Relaxed structures from a DFT study of these cases:
- atomic S on the Si-terminated PtSi(011) surface; axes b < a < c, 1.3 S atoms/nm²
- subsurface interstitial S under the Si-terminated PtSi(011) surface; axes b < a < c, 1.3 S atoms/nm²
- inward diffusion of S at the Si-terminated PtSi(011) surface; axes b < a < c, 1.3 S atoms/nm²
- outward diffusion of S at the Si-terminated PtSi(011) surface; axes b < a < c, 1.3 S atoms/nm²
- the transition state for diffusion of S into the Si-terminated PtSi(011) surface; axes b < a < c, 1.3 S atoms/nm²

They can include metastable forms, forms that only their symmetry keeps from distorting, and reference structures, such as a clean host or a free molecule. Many lattices were held, and may come from another functional. Learned potentials proposed many of the starting structures, and made any amorphous part.

A slab (32 Pt, 1 S and 32 Si atoms), relaxed in rev-vdW-DF2 with the first 20 atoms held:
65
Lattice="8.9815 0 0 -1.863 8.7861 0 0 0 24.9" pbc="T T F"
Si 0.197 2.176 5.5
Si 5.962 3.749 5.5
Si 3.756 6.569 5.5
Si 0.54 8.143 5.5
Pt 2.426 1.629 6.359
Pt 6.959 1.682 6.359
Pt 5.985 6.022 6.359
Pt 1.537 6.075 6.359
Pt -0.69 4.241 6.709
Pt 3.758 4.189 6.709
Pt -1.664 8.582 6.709
Pt 2.869 8.634 6.709
Si 4.755 2.121 7.567
Si 1.539 3.695 7.567
Si -0.667 6.514 7.567
Si 5.098 8.088 7.567
Si 1.659 0.991 8.597
Si 7.425 2.565 8.597
Si 5.218 5.384 8.597
Si 2.002 6.958 8.597
Pt 3.866 0.466 9.511
Pt 8.389 0.513 9.501
Pt 2.977 4.912 9.508
Pt 7.421 4.856 9.522
Pt 5.198 3.047 9.8
Pt 0.722 3.072 9.798
Pt -0.232 7.438 9.798
Pt 4.285 7.469 9.816
Si 6.164 0.956 10.642
Si 2.976 2.563 10.611
Si 0.745 5.349 10.623
Si 6.533 6.948 10.639
Si -0.158 1.417 11.73
Si 6.613 4.224 11.741
Si 3.419 5.816 11.738
Si 1.211 8.638 11.735
Pt -0.151 3.705 12.614
Pt 4.392 3.751 12.637
Pt -1.009 8.154 12.624
Pt 3.419 8.095 12.655
Pt 2.132 1.938 12.769
Pt 6.621 1.862 12.842
Pt 1.206 6.271 12.799
Pt 5.714 6.305 12.824
Si 4.36 1.438 13.738
Si 2.114 4.174 13.732
Si -1.013 5.841 13.721
Si 5.699 8.557 13.748
Si 1.238 0.332 14.926
Si 7.981 3.125 14.908
Si 4.775 4.73 14.924
Si 2.564 7.527 14.935
Pt 5.71 2.589 15.605
Pt 1.277 2.669 15.615
Pt 0.288 6.955 15.587
Pt 4.842 7.073 15.665
Pt 2.531 5.219 15.822
Pt 7.024 5.224 15.815
Pt 3.477 0.829 15.852
Pt 7.978 0.814 15.858
Si 5.77 0.346 16.781
Si 3.531 3.131 16.777
Si 0.286 4.709 16.778
Si 7.103 7.52 16.768
S 4.483 0.182 18.364

A slab (32 Pt, 1 S and 32 Si atoms), relaxed in rev-vdW-DF2 with the first 20 atoms held:
65
Lattice="8.9815 0 0 -1.863 8.7861 0 0 0 24.9" pbc="T T F"
Si 0.197 2.176 5.5
Si 5.962 3.749 5.5
Si 3.756 6.569 5.5
Si 0.54 8.143 5.5
Pt 2.426 1.629 6.359
Pt 6.959 1.682 6.359
Pt 5.985 6.022 6.359
Pt 1.537 6.075 6.359
Pt -0.69 4.241 6.709
Pt 3.758 4.189 6.709
Pt -1.664 8.582 6.709
Pt 2.869 8.634 6.709
Si 4.755 2.121 7.567
Si 1.539 3.695 7.567
Si -0.667 6.514 7.567
Si 5.098 8.088 7.567
Si 1.659 0.991 8.597
Si 7.425 2.565 8.597
Si 5.218 5.384 8.597
Si 2.002 6.958 8.597
Pt 3.863 0.467 9.503
Pt 8.394 0.522 9.51
Pt 2.981 4.899 9.496
Pt 7.416 4.855 9.511
Pt 5.198 3.038 9.815
Pt 0.721 3.071 9.802
Pt -0.238 7.439 9.804
Pt 4.284 7.466 9.795
Si 6.17 0.951 10.641
Si 2.974 2.564 10.611
Si 0.741 5.342 10.605
Si 6.53 6.96 10.637
Si -0.145 1.404 11.75
Si 6.619 4.222 11.741
Si 3.415 5.802 11.721
Si 1.191 8.624 11.724
Pt 3.416 8.084 12.595
Pt -0.137 3.68 12.656
Pt 4.389 3.784 12.685
Pt -1.022 8.152 12.684
Pt 2.17 1.94 12.768
Pt 6.617 1.884 12.823
Pt 1.217 6.244 12.77
Pt 5.706 6.317 12.811
Si -1.044 5.762 13.648
Si 4.399 1.448 13.709
Si 2.102 4.179 13.8
Si 5.65 8.578 13.752
Si 1.209 0.395 14.911
Si 2.595 7.535 14.894
Si 4.684 4.759 14.995
Si 8.035 3.178 15.063
Pt 0.257 7.031 15.346
Pt 1.311 2.621 15.584
Pt 5.707 2.635 15.606
Pt 4.841 7.096 15.668
Pt 3.507 0.841 15.807
Pt 7.011 5.231 15.771
Pt 7.947 0.834 15.889
Pt 2.434 5.226 15.925
Si 7.135 7.504 16.691
Si 5.698 0.337 16.789
Si 3.424 3.133 16.772
Si 0.152 5.503 17.206
S -0.978 6.957 18.582

A slab (32 Pt, 1 S and 32 Si atoms), relaxed in rev-vdW-DF2 with the first 20 atoms held:
65
Lattice="8.9815 0 0 -1.863 8.7861 0 0 0 24.9" pbc="T T F"
Si 0.197 2.176 5.5
Si 5.962 3.749 5.5
Si 3.756 6.569 5.5
Si 0.54 8.143 5.5
Pt 2.426 1.629 6.359
Pt 6.959 1.682 6.359
Pt 5.985 6.022 6.359
Pt 1.537 6.075 6.359
Pt -0.69 4.241 6.709
Pt 3.758 4.189 6.709
Pt -1.664 8.582 6.709
Pt 2.869 8.634 6.709
Si 4.755 2.121 7.567
Si 1.539 3.695 7.567
Si -0.667 6.514 7.567
Si 5.098 8.088 7.567
Si 1.659 0.991 8.597
Si 7.425 2.565 8.597
Si 5.218 5.384 8.597
Si 2.002 6.958 8.597
Pt 8.398 0.52 9.506
Pt 2.954 4.912 9.493
Pt 7.436 4.853 9.54
Pt 3.847 0.443 9.581
Pt 5.189 3.042 9.72
Pt 0.732 3.079 9.831
Pt -0.241 7.439 9.776
Pt 4.265 7.439 9.826
Si 6.146 0.935 10.545
Si 0.73 5.353 10.636
Si 2.966 2.551 10.659
Si 6.534 6.973 10.653
Si -0.139 1.468 11.756
Si 6.645 4.304 11.77
Si 3.415 5.902 11.772
Si 1.229 8.597 11.807
Pt 4.304 3.755 12.374
Pt 6.572 1.912 12.621
Pt -1.035 8.162 12.641
Pt 1.159 6.28 12.772
Pt 2.115 1.927 12.894
Pt -0.191 3.704 12.879
Pt 5.735 6.335 12.894
Pt 3.478 8.11 12.901
Si 4.305 1.376 13.75
Si 2.196 4.25 13.771
Si 5.742 8.718 13.773
Si -1.014 5.867 13.903
S 5.463 3.179 14.7
Si 1.398 0.339 14.905
Si 5.17 5.433 15.047
Si 2.891 7.518 15.213
Si 8.266 3.172 15.268
Pt 0.533 6.991 15.627
Pt 1.577 2.685 15.779
Pt 8.232 0.819 15.915
Pt 2.88 5.201 15.908
Pt 3.612 0.756 15.962
Pt 7.359 5.322 16.223
Pt 5 7.206 16.634
Si 4.008 3.057 16.69
Si 5.837 0.541 16.927
Pt 6.429 2.779 16.938
Si 0.665 4.738 16.889
Si -1.561 7.629 16.878

A slab (32 Pt, 1 S and 32 Si atoms), relaxed in rev-vdW-DF2 with the first 20 atoms held:
65
Lattice="8.9815 0 0 -1.863 8.7861 0 0 0 24.9" pbc="T T F"
Si 0.197 2.176 5.5
Si 5.962 3.749 5.5
Si 3.756 6.569 5.5
Si 0.54 8.143 5.5
Pt 2.426 1.629 6.359
Pt 6.959 1.682 6.359
Pt 5.985 6.022 6.359
Pt 1.537 6.075 6.359
Pt -0.69 4.241 6.709
Pt 3.758 4.189 6.709
Pt -1.664 8.582 6.709
Pt 2.869 8.634 6.709
Si 4.755 2.121 7.567
Si 1.539 3.695 7.567
Si -0.667 6.514 7.567
Si 5.098 8.088 7.567
Si 1.659 0.991 8.597
Si 7.425 2.565 8.597
Si 5.218 5.384 8.597
Si 2.002 6.958 8.597
Pt 3.85 0.437 9.529
Pt 8.39 0.518 9.484
Pt 2.962 4.935 9.526
Pt 7.414 4.864 9.537
Pt 5.194 3.055 9.749
Pt 0.772 3.068 9.761
Pt -0.257 7.42 9.785
Pt 4.313 7.438 9.841
Si 6.15 0.941 10.55
Si 2.985 2.543 10.703
Si 0.749 5.373 10.681
Si 6.526 6.928 10.76
Si -0.232 1.458 11.726
Si 6.68 4.263 11.816
Si 3.415 5.872 11.758
Si 1.141 8.65 11.763
Pt 0.076 3.71 12.406
Pt 4.334 3.755 12.481
Pt -1.169 8.186 12.533
Pt 3.424 8.112 12.645
Pt 6.488 1.906 12.744
Pt 1.178 6.38 12.874
Pt 2.145 1.867 13.012
Pt 5.766 6.203 13.077
Si 2.249 4.25 13.69
Si 4.364 1.436 13.758
Si 5.659 8.643 13.853
Si -1.031 6.212 14.133
S -0.563 4.068 14.664
Si 6.904 2.554 14.979
Si 2.564 7.758 14.95
Si 1.291 0.765 15.096
Si 4.865 4.991 15.207
Pt 2.476 5.394 15.739
Pt 0.31 7.319 15.756
Pt 4.734 7.299 15.771
Pt 3.623 1.085 15.975
Pt 8.004 0.827 16.099
Pt 7.051 5.589 16.439
Pt 5.457 3.191 16.656
Si 0.419 4.5 16.693
Si 5.739 0.54 16.959
Pt 1.199 2.261 17.019
Si 3.139 3.484 17.043
Si -1.631 7.805 17.143

A slab (32 Pt, 1 S and 32 Si atoms), relaxed in rev-vdW-DF2 with the first 20 atoms held:
65
Lattice="8.9815 0 0 -1.863 8.7861 0 0 0 24.9" pbc="T T F"
Si 0.197 2.176 5.5
Si 5.962 3.749 5.5
Si 3.756 6.569 5.5
Si 0.54 8.143 5.5
Pt 2.426 1.629 6.359
Pt 6.959 1.682 6.359
Pt 5.985 6.022 6.359
Pt 1.537 6.075 6.359
Pt -0.69 4.241 6.709
Pt 3.758 4.189 6.709
Pt -1.664 8.582 6.709
Pt 2.869 8.634 6.709
Si 4.755 2.121 7.567
Si 1.539 3.695 7.567
Si -0.667 6.514 7.567
Si 5.098 8.088 7.567
Si 1.659 0.991 8.597
Si 7.425 2.565 8.597
Si 5.218 5.384 8.597
Si 2.002 6.958 8.597
Pt 8.402 0.521 9.514
Pt 2.962 4.916 9.483
Pt 7.428 4.853 9.518
Pt 3.857 0.459 9.571
Pt 5.192 3.043 9.744
Pt 0.731 3.076 9.835
Pt -0.232 7.438 9.781
Pt 4.283 7.469 9.829
Si 6.167 0.964 10.62
Si 0.739 5.355 10.626
Si 6.544 6.967 10.618
Si 2.96 2.536 10.665
Si -0.143 1.449 11.749
Si 6.59 4.246 11.738
Si 3.421 5.822 11.739
Si 1.243 8.6 11.796
Pt 4.292 3.644 12.435
Pt -1.016 8.185 12.645
Pt -0.17 3.716 12.681
Pt 6.599 1.899 12.781
Pt 1.171 6.265 12.782
Pt 5.768 6.342 12.763
Pt 3.456 8.061 12.78
Pt 2.148 1.865 12.93
Si 2.109 4.18 13.723
Si 5.689 8.59 13.748
Si 4.435 1.448 13.776
Si -1.032 5.871 13.841
S 4.854 4.887 14.69
Si 1.29 0.384 14.922
Si 8.07 3.211 14.984
Si 2.761 7.579 15.1
Pt 5.806 2.648 15.575
Pt 0.373 7.059 15.58
Pt 1.339 2.708 15.724
Pt 8.023 0.831 15.816
Pt 2.592 5.265 15.812
Pt 3.558 0.882 15.92
Pt 7.16 5.26 16.136
Pt 4.884 7.128 16.425
Si 5.79 0.516 16.918
Si 3.518 3.096 16.894
Si 0.446 4.773 16.883
Si 7.316 7.704 16.917
Si 5.061 4.869 17.427

A slab (32 Pt, 1 S and 32 Si atoms), relaxed in rev-vdW-DF2 with the first 20 atoms held:
65
Lattice="8.9815 0 0 -1.863 8.7861 0 0 0 24.9" pbc="T T F"
Si 0.197 2.176 5.5
Si 5.962 3.749 5.5
Si 3.756 6.569 5.5
Si 0.54 8.143 5.5
Pt 2.426 1.629 6.359
Pt 6.959 1.682 6.359
Pt 5.985 6.022 6.359
Pt 1.537 6.075 6.359
Pt -0.69 4.241 6.709
Pt 3.758 4.189 6.709
Pt -1.664 8.582 6.709
Pt 2.869 8.634 6.709
Si 4.755 2.121 7.567
Si 1.539 3.695 7.567
Si -0.667 6.514 7.567
Si 5.098 8.088 7.567
Si 1.659 0.991 8.597
Si 7.425 2.565 8.597
Si 5.218 5.384 8.597
Si 2.002 6.958 8.597
Pt 8.328 0.487 9.358
Pt 3.8 0.393 9.643
Pt 2.999 4.952 9.565
Pt 0.864 3.111 9.696
Pt 5.191 3.055 9.738
Pt 7.445 4.814 9.669
Pt -0.343 7.438 9.778
Pt 4.291 7.424 9.91
Si 6.06 0.946 10.601
Si 0.721 5.422 10.612
Si 3.076 2.535 10.772
Si 6.497 6.819 10.806
Si 8.408 0.829 11.687
Si 3.376 5.84 11.82
Si 6.647 4.229 11.945
Si 1.121 8.569 11.874
S 0.548 2.57 11.957
Pt 4.356 3.79 12.658
Pt -1.101 7.993 12.718
Pt 6.513 1.822 12.782
Pt 1.158 6.18 12.839
Pt 3.307 8.051 12.859
Pt 5.603 6.267 13.098
Pt 2.435 1.82 13.157
Pt -0.498 3.957 13.476
Si 2.155 4.235 13.956
Si 5.531 8.544 13.951
Si 4.554 1.504 14.083
Si -1.141 6.04 14.226
Si 1.143 0.388 15.013
Si 4.731 4.778 15.142
Si 2.45 7.58 15.106
Si 7.787 3.234 15.592
Pt 1.189 2.755 15.709
Pt 4.718 7.124 15.903
Pt 7.851 0.861 15.996
Pt 0.204 7.077 15.962
Pt 3.348 0.888 16.071
Pt 5.55 2.618 16.075
Pt 2.459 5.31 16.054
Pt 6.85 5.368 16.345
Si 3.32 3.198 17.04
Si 5.566 0.271 17.051
Si 0.267 4.819 17.076
Si 6.974 7.685 17.104

A slab (32 Pt, 1 S and 32 Si atoms), relaxed in rev-vdW-DF2 with the first 20 atoms held:
65
Lattice="8.9815 0 0 -1.863 8.7861 0 0 0 24.9" pbc="T T F"
Si 0.197 2.176 5.5
Si 5.962 3.749 5.5
Si 3.756 6.569 5.5
Si 0.54 8.143 5.5
Pt 2.426 1.629 6.359
Pt 6.959 1.682 6.359
Pt 5.985 6.022 6.359
Pt 1.537 6.075 6.359
Pt -0.69 4.241 6.709
Pt 3.758 4.189 6.709
Pt -1.664 8.582 6.709
Pt 2.869 8.634 6.709
Si 4.755 2.121 7.567
Si 1.539 3.695 7.567
Si -0.667 6.514 7.567
Si 5.098 8.088 7.567
Si 1.659 0.991 8.597
Si 7.425 2.565 8.597
Si 5.218 5.384 8.597
Si 2.002 6.958 8.597
Pt 8.231 0.513 9.261
Pt 2.929 4.858 9.559
Pt -0.116 7.428 9.599
Pt 5.21 3.028 9.746
Pt 3.862 0.471 9.8
Pt 7.403 4.898 9.815
Pt 0.713 3.025 9.864
Pt 4.207 7.38 9.87
Si 6.189 0.916 10.662
Si 0.742 5.368 10.716
Si 2.986 2.55 10.782
Si 6.149 6.612 10.965
S -1.477 8.3 11.367
Si 0.046 1.671 11.809
Si 3.474 5.759 11.845
Si 6.711 4.115 12.025
Si 1.404 8.6 12.107
Pt 4.429 3.611 12.705
Pt 6.808 1.715 12.836
Pt 1.341 6.191 12.908
Pt 2.26 1.89 13.04
Pt -0.095 3.701 13.141
Pt 3.556 8.005 13.055
Pt 5.666 6.072 13.244
Pt -0.661 8.116 13.563
Si 4.577 1.422 13.985
Si 2.227 4.13 13.956
Si -0.984 5.802 14.049
Si 5.885 8.429 14.076
Si 4.877 4.619 15.17
Si 2.67 7.465 15.242
Si 8.092 3.036 15.312
Si 1.318 0.279 15.73
Pt 5.814 2.517 15.888
Pt 0.43 6.846 15.911
Pt 1.409 2.634 16.027
Pt 4.937 6.963 15.998
Pt 3.619 0.812 16.148
Pt 2.652 5.143 16.053
Pt 7.985 0.773 16.209
Pt 7.113 5.131 16.183
Si 5.791 0.193 17.117
Si 3.671 3.113 17.085
Si 0.398 4.663 17.09
Si 7.095 7.354 17.221

A slab (32 Pt, 1 S and 32 Si atoms), relaxed in rev-vdW-DF2 with the first 20 atoms held:
65
Lattice="8.9815 0 0 -1.863 8.7861 0 0 0 24.9" pbc="T T F"
Si 0.197 2.176 5.5
Si 5.962 3.749 5.5
Si 3.756 6.569 5.5
Si 0.54 8.143 5.5
Pt 2.426 1.629 6.359
Pt 6.959 1.682 6.359
Pt 5.985 6.022 6.359
Pt 1.537 6.075 6.359
Pt -0.69 4.241 6.709
Pt 3.758 4.189 6.709
Pt -1.664 8.582 6.709
Pt 2.869 8.634 6.709
Si 4.755 2.121 7.567
Si 1.539 3.695 7.567
Si -0.667 6.514 7.567
Si 5.098 8.088 7.567
Si 1.659 0.991 8.597
Si 7.425 2.565 8.597
Si 5.218 5.384 8.597
Si 2.002 6.958 8.597
Pt 8.313 0.431 9.39
Pt 0.619 3.111 9.549
Pt 2.977 4.863 9.581
Pt 5.254 3.034 9.691
Pt -0.303 7.417 9.732
Pt 3.757 0.435 9.843
Pt 7.394 4.872 9.751
Pt 4.249 7.384 9.933
Si 6.098 0.914 10.629
Si 0.738 5.392 10.619
Si 3.152 2.616 10.817
Si 6.493 6.849 10.832
Si 8.658 0.856 11.688
S 1.095 2.476 11.813
Si 3.468 5.724 11.865
Si 6.764 4.114 11.999
Si 1.221 8.521 12.068
Pt 4.404 3.605 12.741
Pt -1.06 7.865 12.721
Pt 6.748 1.75 12.78
Pt 1.259 6.119 12.87
Pt 3.479 7.958 12.963
Pt 5.728 6.083 13.145
Pt -0.199 3.741 13.416
Pt 2.444 1.559 13.617
Si 5.722 8.411 13.995
Si 4.736 1.39 14.098
Si 2.264 4.086 14.054
Si -0.96 5.828 14.171
Si 4.87 4.63 15.191
Si 2.608 7.417 15.18
Si 1.265 0.224 15.253
Si 7.976 3.049 15.501
Pt 1.327 2.608 16.027
Pt 0.356 6.896 15.977
Pt 4.884 6.957 15.968
Pt 7.986 0.707 16.087
Pt 5.738 2.486 16.065
Pt 2.609 5.149 16.131
Pt 3.557 0.729 16.162
Pt 7.04 5.177 16.302
Si 5.733 0.124 17.101
Si 3.535 3.046 17.131
Si 0.371 4.653 17.129
Si 7.098 7.463 17.162

A slab (32 Pt, 1 S and 32 Si atoms), relaxed in rev-vdW-DF2 with the first 20 atoms held:
65
Lattice="8.9815 0 0 -1.863 8.7861 0 0 0 24.9" pbc="T T F"
Si 0.197 2.176 5.5
Si 5.962 3.749 5.5
Si 3.756 6.569 5.5
Si 0.54 8.143 5.5
Pt 2.426 1.629 6.359
Pt 6.959 1.682 6.359
Pt 5.985 6.022 6.359
Pt 1.537 6.075 6.359
Pt -0.69 4.241 6.709
Pt 3.758 4.189 6.709
Pt -1.664 8.582 6.709
Pt 2.869 8.634 6.709
Si 4.755 2.121 7.567
Si 1.539 3.695 7.567
Si -0.667 6.514 7.567
Si 5.098 8.088 7.567
Si 1.659 0.991 8.597
Si 7.425 2.565 8.597
Si 5.218 5.384 8.597
Si 2.002 6.958 8.597
Pt 7.382 4.961 9.275
Pt 3.865 0.469 9.538
Pt 0.738 3.104 9.648
Pt 8.454 0.544 9.742
Pt 3.001 4.893 9.668
Pt 4.312 7.474 9.753
Pt 5.195 2.961 9.89
Pt -0.164 7.454 9.877
Si 6.569 6.962 10.63
Si 2.914 2.505 10.7
Si 6.222 0.921 10.807
Si 0.873 5.502 10.802
Si 6.411 4.248 11.523
S -0.468 3.849 11.708
Si 1.308 8.533 11.801
Si 3.565 5.683 11.909
Si -0.047 1.225 12.092
Pt 3.547 8.005 12.629
Pt 5.913 6.215 12.797
Pt 2.253 1.776 12.905
Pt 4.53 3.606 12.89
Pt -0.821 7.983 12.93
Pt 6.722 1.614 13.109
Pt 1.462 6.231 13.068
Si 4.494 1.293 13.885
Pt -0.149 3.28 13.925
Si -0.754 5.696 13.947
Si 2.178 4.043 13.967
Si 5.839 8.383 13.972
Si 2.786 7.26 15.011
Si 5.009 4.375 15.123
Si 1.408 0.025 15.192
Pt 5.041 6.753 15.681
Pt 1.642 2.317 15.805
Pt 7.223 4.978 15.94
Pt 3.738 0.523 15.98
Pt 0.543 6.722 15.953
Pt 5.941 2.297 16.053
Pt 2.807 4.967 16.095
Pt 8.137 0.456 16.209
Si 8.298 2.831 16.332
Si 3.739 2.851 16.979
Si 7.284 7.167 17.016
Si 4.016 8.655 17.007
Si 0.699 4.629 17.259

A slab (32 Pt, 1 S and 32 Si atoms), relaxed in rev-vdW-DF2 with the first 20 atoms held:
65
Lattice="8.9815 0 0 -1.863 8.7861 0 0 0 24.9" pbc="T T F"
Si 0.197 2.176 5.5
Si 5.962 3.749 5.5
Si 3.756 6.569 5.5
Si 0.54 8.143 5.5
Pt 2.426 1.629 6.359
Pt 6.959 1.682 6.359
Pt 5.985 6.022 6.359
Pt 1.537 6.075 6.359
Pt -0.69 4.241 6.709
Pt 3.758 4.189 6.709
Pt -1.664 8.582 6.709
Pt 2.869 8.634 6.709
Si 4.755 2.121 7.567
Si 1.539 3.695 7.567
Si -0.667 6.514 7.567
Si 5.098 8.088 7.567
Si 1.659 0.991 8.597
Si 7.425 2.565 8.597
Si 5.218 5.384 8.597
Si 2.002 6.958 8.597
Pt 8.352 0.513 9.438
Pt 2.945 4.927 9.434
Pt 3.865 0.466 9.597
Pt 7.434 4.816 9.57
Pt -0.239 7.43 9.712
Pt 5.171 3.05 9.757
Pt 4.306 7.452 9.87
Pt 0.779 2.998 9.982
Si 6.162 0.96 10.621
Si 0.725 5.321 10.633
Si 6.518 6.875 10.677
Si 3.011 2.607 10.76
Si -0.189 1.483 11.707
Si 3.383 5.882 11.687
Si 1.208 8.488 11.727
Si 6.659 4.244 11.812
Pt -1.158 8.062 12.325
Pt 4.316 3.879 12.524
Pt 6.567 1.918 12.741
Pt -0.121 3.791 12.83
Pt 1.167 6.327 12.775
Pt 3.515 8.056 12.78
S 2.79 1.501 13.009
Pt 5.772 6.251 12.984
Si 2.137 4.245 13.719
Si 5.798 8.597 13.849
Si -0.973 5.94 13.858
Si 4.685 1.245 14.115
Pt 0.72 1.397 14.087
Si 4.876 4.687 14.865
Si 2.652 7.493 15.038
Si 8.202 3.079 15.213
Pt 5.818 2.641 15.671
Pt 0.449 6.901 15.659
Pt 4.915 6.965 15.709
Pt 2.653 5.134 15.866
Pt 7.141 5.2 15.969
Pt 7.864 0.782 16.081
Si 1.307 0.219 16.182
Pt 3.65 0.785 16.253
Pt 1.435 2.636 16.464
Si 3.762 3.167 16.896
Si 0.395 4.777 16.908
Si 5.824 0.074 17.087
Si 6.912 7.323 17.16

A slab (32 Pt, 1 S and 32 Si atoms), relaxed in rev-vdW-DF2 with the first 20 atoms held:
65
Lattice="8.9815 0 0 -1.863 8.7861 0 0 0 24.9" pbc="T T F"
Si 0.197 2.176 5.5
Si 5.962 3.749 5.5
Si 3.756 6.569 5.5
Si 0.54 8.143 5.5
Pt 2.426 1.629 6.359
Pt 6.959 1.682 6.359
Pt 5.985 6.022 6.359
Pt 1.537 6.075 6.359
Pt -0.69 4.241 6.709
Pt 3.758 4.189 6.709
Pt -1.664 8.582 6.709
Pt 2.869 8.634 6.709
Si 4.755 2.121 7.567
Si 1.539 3.695 7.567
Si -0.667 6.514 7.567
Si 5.098 8.088 7.567
Si 1.659 0.991 8.597
Si 7.425 2.565 8.597
Si 5.218 5.384 8.597
Si 2.002 6.958 8.597
Pt 8.373 0.526 9.48
Pt 2.968 4.9 9.483
Pt 3.864 0.46 9.576
Pt 7.416 4.841 9.565
Pt -0.244 7.44 9.717
Pt 5.178 3.045 9.765
Pt 4.289 7.448 9.838
Pt 0.729 3.05 9.866
Si 0.737 5.352 10.548
Si 6.153 0.944 10.609
Si 2.98 2.566 10.691
Si 6.524 6.946 10.689
Si 3.431 5.869 11.732
Si -0.167 1.504 11.756
Si 6.638 4.223 11.774
Si 1.221 8.685 11.806
Pt -1.125 8.194 12.382
Pt 4.386 3.77 12.574
Pt 1.204 6.281 12.636
Pt 6.569 1.881 12.736
Pt -0.128 3.742 12.819
Pt 2.157 1.978 12.878
Pt 3.417 8.075 12.883
Pt 5.706 6.295 12.968
Si 4.357 1.444 13.828
Si 2.179 4.27 13.787
Si 5.747 8.622 13.782
Si -1.168 5.685 13.918
S -0.039 7.472 14.453
Si 4.937 4.707 14.866
Si 8.224 2.998 15.051
Si 2.9 7.525 15.274
Pt 5.879 2.526 15.531
Pt 8.19 0.761 15.916
Pt 1.49 2.662 15.924
Pt 2.788 5.207 15.911
Pt 5.176 6.967 15.936
Pt 3.812 0.864 16.144
Pt 7.153 4.932 16.066
Si 1.508 0.298 16.399
Si 3.852 3.198 16.859
Si 0.482 4.746 16.867
Pt 0.907 7.079 16.911
Si 6.07 0.311 16.953
Si 7.365 7.024 17.178

A slab (32 Pt, 1 S and 32 Si atoms), relaxed in rev-vdW-DF2 with the first 20 atoms held:
65
Lattice="8.9815 0 0 -1.863 8.7861 0 0 0 24.9" pbc="T T F"
Si 0.197 2.176 5.5
Si 5.962 3.749 5.5
Si 3.756 6.569 5.5
Si 0.54 8.143 5.5
Pt 2.426 1.629 6.359
Pt 6.959 1.682 6.359
Pt 5.985 6.022 6.359
Pt 1.537 6.075 6.359
Pt -0.69 4.241 6.709
Pt 3.758 4.189 6.709
Pt -1.664 8.582 6.709
Pt 2.869 8.634 6.709
Si 4.755 2.121 7.567
Si 1.539 3.695 7.567
Si -0.667 6.514 7.567
Si 5.098 8.088 7.567
Si 1.659 0.991 8.597
Si 7.425 2.565 8.597
Si 5.218 5.384 8.597
Si 2.002 6.958 8.597
Pt 3.867 0.467 9.494
Pt 8.407 0.526 9.53
Pt 2.987 4.912 9.517
Pt 7.415 4.861 9.516
Pt 5.207 3.034 9.813
Pt 0.706 3.092 9.791
Pt -0.229 7.432 9.803
Pt 4.293 7.485 9.795
Si 2.971 2.564 10.561
Si 0.743 5.344 10.647
Si 6.521 6.934 10.641
Si 6.175 0.956 10.665
Si 3.447 5.817 11.73
Si 1.207 8.65 11.726
Si -0.107 1.449 11.758
Si 6.675 4.213 11.755
Pt -1.037 8.13 12.561
Pt 3.425 8.086 12.627
Pt 2.239 1.99 12.728
Pt -0.07 3.701 12.732
Pt 4.445 3.768 12.676
Pt 6.664 1.882 12.846
Pt 1.186 6.334 12.818
Pt 5.74 6.276 12.84
Si 2.18 4.295 13.682
Si 4.477 1.412 13.795
Si -0.996 5.793 13.76
Si 5.631 8.549 13.791
Si 2.593 7.381 14.935
Si -0.987 8.603 14.921
Si 7.995 3.146 15.012
Si 4.732 4.651 14.97
S 1.879 1.666 15.12
Pt 4.841 6.971 15.618
Pt 5.729 2.601 15.654
Pt 7.008 5.259 15.849
Pt 0.399 6.914 15.751
Pt 2.493 4.999 15.923
Pt 3.777 0.666 16.045
Pt 7.887 0.784 15.982
Pt 0.688 2.906 16.663
Si 5.827 0.06 16.967
Si 3.678 3.118 16.971
Si 7.016 7.465 17.053
Si 0.092 5.035 17.198

A slab (32 Pt, 1 S and 32 Si atoms), relaxed in rev-vdW-DF2 with the first 20 atoms held:
65
Lattice="8.9815 0 0 -1.863 8.7861 0 0 0 24.9" pbc="T T F"
Si 0.197 2.176 5.5
Si 5.962 3.749 5.5
Si 3.756 6.569 5.5
Si 0.54 8.143 5.5
Pt 2.426 1.629 6.359
Pt 6.959 1.682 6.359
Pt 5.985 6.022 6.359
Pt 1.537 6.075 6.359
Pt -0.69 4.241 6.709
Pt 3.758 4.189 6.709
Pt -1.664 8.582 6.709
Pt 2.869 8.634 6.709
Si 4.755 2.121 7.567
Si 1.539 3.695 7.567
Si -0.667 6.514 7.567
Si 5.098 8.088 7.567
Si 1.659 0.991 8.597
Si 7.425 2.565 8.597
Si 5.218 5.384 8.597
Si 2.002 6.958 8.597
Pt 3.854 0.471 9.532
Pt 8.395 0.525 9.498
Pt 7.43 4.839 9.528
Pt 2.964 4.908 9.489
Pt 5.177 3.038 9.783
Pt 0.736 3.063 9.849
Pt -0.22 7.436 9.772
Pt 4.292 7.469 9.801
Si 6.169 0.968 10.625
Si 0.741 5.339 10.635
Si 6.542 6.94 10.604
Si 2.968 2.553 10.722
Si -0.12 1.451 11.734
Si 3.389 5.808 11.722
Si 1.181 8.647 11.744
Si 6.671 4.214 11.753
Pt -1.053 8.117 12.526
Pt 4.397 3.756 12.578
Pt 3.42 8.107 12.565
Pt 6.607 1.888 12.826
Pt -0.098 3.657 12.8
Pt 1.181 6.28 12.801
Pt 5.713 6.288 12.792
Pt 2.164 1.887 13.011
Si 5.683 8.552 13.676
Si 4.424 1.449 13.787
Si 2.151 4.188 13.77
Si -1.033 5.827 13.788
Si 1.169 0.398 14.801
Si 4.915 4.77 14.834
Si 2.582 7.597 14.834
Si 7.969 3.048 14.958
Pt 0.312 7.036 15.563
Pt 4.85 7.084 15.592
Pt 5.66 2.569 15.682
Pt 7.964 0.745 15.811
Pt 3.379 0.815 15.842
Pt 2.673 5.276 15.789
Pt 7.1 5.171 15.933
Si 3.505 3.273 16.743
Si 5.688 0.269 16.79
Si 7.097 7.496 16.765
Si 0.622 5.097 16.938
Pt -0.026 2.962 17.093
S 2.063 1.944 17.69
